First-principles data

InGaZnO4 in a low-density amorphous state at 5.53 g/cm³, In atom (neighbours O at 2.12, 2.16, 2.18, 2.22 and 2.33 Å; nearest metal Ga at 2.97 Å; 5.89 Å from the defect) at an O vacancy (charge +1; the missing O was bonded to 1 Ga and 2 Zn; nearest metals Ga at 1.8 Å, Zn at 1.9 Å, Zn at 2.2 Å, Zn at 3.2 Å and Zn at 3.5 Å); LAK on r²SCAN geometries (remark: a learned potential made the glass; this form is never the stable one in HSE06); spin-up minus spin-down s-electron count in the atomic PAW sphere 0.021 electrons; p-orbital spin population in the atom's PAW sphere 0.023 electrons; d component of the site-projected spin magnetisation (PAW sphere) 0.012 electrons